DFT results

compound  symmetry  system  theory  remark  result
CoRe3(20-21) surface  #194  -  r²SCAN  -  surface formation energy 3.45 J/m2
AgZnGaSe3  Cm  -  HSE  -  formation energy from the elements -0.66 eV per atom
AuTa11N12  R32  (11-20) surface  r²SCAN  -  surface formation energy 1.77 J/m2
BHf5N4  #87  -  r²SCAN+rVV10  86% if the elements aren't told apart  proportion of the equilibrium particle surface occupied by the dominant facet type 56 %
Ag2BInSe4(110) surface  #82  -  r²SCAN+rVV10  -  surface formation energy 0.43 J/m2
zeta′-Ag2Ga(11-21) surface  -  slab: large  the study of adsorption in BEEF-vdW (on RPBE's structures)  -  BEEF-vdW ensemble uncertainty in the H adsorption energy 0.12 eV; BEEF-vdW ensemble standard deviation of the CO adsorption energy 0.16 eV; BEEF-vdW ensemble uncertainty in the adsorption energy difference between H and CO 0.09 eV
O12W2Y5(11-2) surface  #12  -  r²SCAN+U  -  valence band maximum below the vacuum level 3.53 eV
Ag2CdS3SiTe  #8  Ge replacing Te (GeTe)  the study of a defect (r²SCAN, along one configuration coordinate)  -  defect emission linewidth (FWHM) at T = 300 K 0.32 eV; HR factor of the defect 12.9
wurtzite CdSe  P63mc  neutral Se vacancy, Se-rich  r²SCAN+rVV10  -  formation energy 2.98 eV
Ga3Mg3Ni(001) surface  #12  -  r²SCAN  on (001), next to Ga and Mg  kinetic barrier to dissociative adsorption of H2 gas with the r2SCAN meta-GGA 0.556 eV; transition-state energy ETS for dissociative adsorption of H2 (r²SCAN) 0.56 eV; final-state energy for H2 dissociation onto adjacent sites (r2SCAN) -0.24 eV
BaCa2Pt  #63  -  r²SCAN+rVV10  -  calculated VBM–CBM gap 0.00 eV
Ag2MgSe4Si  #121  -  r²SCAN+rVV10  -  formation energy from the elements -0.57 eV per atom